Task: estimate the r²SCAN+rVV10 result for the reaction Ca-O + H2 → Ca-H + H-O of one molecule with one Ca-O bond in amorphous CaMgSi2O6 (at one 2.47 Å bond picked as typical, with the attacked Ca bonded to 5 O, and the leaving O to 1 Si, 2 Mg and 1 Ca at angles of 92°, 97° and 117° to the bond, before the molecule comes) (remark: a learned potential made the glass).
Answer: Bader charge of the attacked Ca 1.63 e and Bader charge of the leaving O -1.63 e